When the (001) surface of ZrNbP (Pnma) (4.1 Å film) is calculated with DFT (PBEsol), the surface energy σ is 2.26 J/m².
We ran DFT (PBE) on the orthorhombic HfTiN(100) surface (Pmn2₁, #31) (film 7.9 angstroms in thickness) and found that its surface energy σ is 2.39 J/m².
We ran DFT (PBEsol) on the wurtzite InSb(11-20) surface (film 9.4 angstroms in thickness) (remark: doubtful: it includes the strain energy of another functional's geometry) and found that its surface energy σ is 0.38 J/m².
When the B1 KF(110) surface (film 15.0 angstroms in thickness) is calculated with DFT-LDA (remark: doubtful: it includes the strain energy of another functional's geometry), the surface energy σ is 0.55 J/m².
We ran PBEsol+D3(BJ) on the trigonal ordered GaP₀.₅As₀.₅(11-20) surface (P3m1, #156) (film 7.8 angstroms in thickness) (remark: doubtful: it includes the strain energy of another functional's geometry) and found that its surface energy σ is 0.97 J/m².
When the (11-20) surface of Zn2SSe (P3m1) (7.9 Å film) is calculated with RPBE (remark: doubtful: it includes the strain energy of another functional's geometry), the surface energy σ is 0.18 J/m².
When the tetragonal Na₂CuInP₂(001) surface (P-4m2, #115) (film 21.3 angstroms in thickness) is calculated with DFT (PBE), the surface energy σ is 0.24 J/m².
When the rh-In₂O₃(10-11) surface (film 6.9 angstroms in thickness) is calculated with DFT (PBE), the surface energy σ is 0.81 J/m².
When the orthorhombic CsTlP₂S₆(100) surface (Imm2, #44) (film 14.2 angstroms in thickness) is calculated with DFT (PBEsol), the surface energy σ is 0.09 J/m².
When the (110) surface of ScTaFe (Fmmm) (6.8 Å film) is calculated with DFT (PBE) (remark: doubtful: it includes the strain energy of another functional's geometry), the surface energy σ is 2.15 J/m².
We ran DFT (PBEsol) on the orthorhombic TaWO₄(100) surface (Cmmm, #65) (film 14.0 angstroms in thickness) and found that its surface energy σ is 1.46 J/m².
We ran DFT (PBE) on the rhombohedral CdCuSe₂(11-20) surface (R3m, #160) (film 8.0 angstroms in thickness) (remark: doubtful: it includes the strain energy of another functional's geometry) and found that its surface energy σ is 0.24 J/m².